- NiAl(110) surface carrying 4.3 adsorbed iodine atoms per nm², with no adsorbates beforehand, 0.92 nm² slab cell: r2SCAN+rVV10 (remark: from a provisional projection) mean ICOHP of the intact Al–Ni back bonds before modification, for surface Al bonded to 1 I of the added atoms -1.42 eV, post-modification mean ICOHP of surviving back bonds to Ni at surface Al bonded to 1 added I -1.37 eV
- amorphous InGaZnO₄ cooled from the melt at 270 K/ps, O atom (neighbours Ga at 1.83 Å (which has 4 O), Ga at 1.93 Å (5 O), Zn at 1.95 Å (4 O)), pristine structure from quench run 4: HSE06 ΔSCF on r2SCAN geometries (remark: not checked against measurements; a learned potential made the glass) ΔE_B(O 1s) with respect to the pristine-film O average 0.49 eV
- amorphous gallium-zinc oxide (1:1 Ga:Zn), Ga atom (neighbours O at 1.79, 1.83 and 1.86 Å; nearest metal Zn at 2.69 Å; 1.68 Å from the defect) with the most spin in its sphere at an O vacancy (charge +1; the missing O was bonded to 2 Ga and 1 Zn; nearest metals Ga at 1.7 Å, Ga at 1.9 Å, Zn at 2.6 Å, Zn at 2.8 Å and Ga at 3.3 Å): HSE06 on r2SCAN geometries (remark: a learned potential made the glass; it may ionize in a larger cell; this form is never the stable one in HSE06) l = 0 component of the spin population in the atom's PAW augmentation sphere 0.077 electrons, n_p↑ − n_p↓ within the atomic PAW sphere 0.085 electrons, l = 2 spin population in the atom's PAW augmentation sphere 0.014 electrons
- copper–cesium neutral-atom pair in isolation, lowest electronic state found, classical scattering, repulsive part of the potential, vs. center-of-mass energy: scalar-relativistic r2SCAN (remark: not checked against measurements) cross section for momentum transfer at an energy of 100 eV 4.40 Å², cross section for momentum transfer at an energy of 300 eV 2.82 Å², cross section for momentum transfer at an energy of 1000 eV 1.60 Å², cross section for momentum transfer at an energy of 3000 eV 0.843 Å²
- elementary step SiHCH₂CHCH₂* → CH₂CHCH₂* + SiH* on Si-terminated PtSi(011) (b < a < c setting): optB88-vdW//rev-vdW-DF2 (remark: the same calculation in rev-vdW-DF2 missed its lab check; the saddle has no imaginary mode on a rigid slab) transition-state energy relative to the adsorbed reactant 0.58 eV
- beta-Ga2O3 (space group C2/m), N on O's site next to N on O's site, charge -1, spin 1/2, on the O site with 3 Ga at a mean 1.87 Å and the O site with 3 Ga at a mean 1.87 Å, about C2h symmetry, nucleus: N with 3 Ga at 1.85 to 1.90 Å, part of the defect and with the most spin, mean of 2 alike: HSE06 (remark: this charge is never the stable one) principal component of A(¹⁴N) with the smallest absolute value 27.6 MHz, ¹⁴N principal hyperfine coupling constant (middle by magnitude) 27.6 MHz, largest-magnitude principal value of the ¹⁴N hyperfine tensor 101 MHz, core-polarization correction to the ¹⁴N Fermi-contact hyperfine coupling -24.6 MHz
- an intermediate of the gas-phase ligand exchange NbCl5 + AlI3 → NbCl4I + AlClI2, singlet, with both the old and the new bonds: r2SCAN-D4//ωB97X-D3(BJ) (remark: not checked against measurements) H − H(separated reactants) at 298 K -73.4 kJ/mol
- the gas-phase dissociative ionization e⁻ + HfF(OH)2 → Hf(OH)2 + F⁺ + 2 e⁻: PBE0-D3(BJ)//ωB97X-D3(BJ) (remark: not checked against measurements) thermochemical threshold E_th(0 K) 24.15 eV
- ion-pair production in the gas phase (e + MnOF₂ → MnF₂⁺ + O⁻ + e): PBE0-D3(BJ)//ωB97X-D3(BJ) (remark: not checked against measurements) thermochemical threshold E_th(0 K) 12.24 eV
- one Au atom on free-standing pristine monolayer 1H-WSe2, at 4% biaxial tension: HSE06+rVV10 on r2SCAN+rVV10 geometries (remark: the same calculation in r2SCAN+rVV10 missed its lab check) adsorption energy at the most stable site, relative to the isolated atom (positive = bound) 0.83 eV, E_TS − E_free atom for penetration through the sheet 1.17 eV
- Si–N bond cleavage by HF₂⁻ at Si(NH₂)₂-NH in the Si(NH₂)₂NH(SiH₂NH) ring (silicon nitride cluster model) in aqueous solution, 3 extra explicit H2O, [etchant] = 1 M, associative alternative to the lowest pathway found: PBE0-D3(BJ)/SMD//B3LYP-D4 (remark: this method missed its lab check; ωB97M-V's Si-N barriers are far below those from measured etch rates) Gibbs free energy of activation ΔG‡ at 25 °C for the greatest climb from the reactants or any previously reached minimum 41.4 kJ/mol
- bare β-Si₃N₄ (101̄0) surface, Cl atom (bonded to Si of the surface) of reacted AlMe2Cl (split into CH3Al (on N), CH3 (on Si) and Cl (on Si)), at a coverage of 0.76/nm²: PBEsol ΔSCF on r2SCAN+rVV10 geometries (remark: its lab check passed, but had no case like this; other products may be lower) Cl 2p3/2 XPS binding energy referred to the vacuum level of the surface before adsorption and calibrated to a single measured peak 205.63 eV